Compound & Symmetry & Method & Result \\
\hline
triclinic K4ZnO3 & No. 2 & r2SCAN & electrons per atom (filled shells, K 3p) 6.0; band centre from the valence band top (filled shells, K 3p) -13.23 eV; electrons per atom (filled shells, Zn 3d) 9.9; band centre from the valence band top (filled shells, Zn 3d) -5.07 eV; electrons per atom (filled shells, O 2p) 5.3; band centre from the valence band top (filled shells, O 2p) -1.06 eV \\
half-Heusler NbFeSb & - & r²SCAN shifted to the HSE06 gap & refractive index at long wavelengths 4.28; electronic permittivity 18.3; refractive index at 589 nm 5.48; onset of direct absorption at 1 per μm 2.15 eV; calculated onset above band gap 0.89 eV; onset of direct absorption at 10 per μm 2.58 eV \\